DFT results

* LuSc3AlN5 (R3m): DFT-PBE volume 11 Å^3/atom
* BaB2ZrO6 (R-3): HSE06@PBE calculated Eg 6.5 eV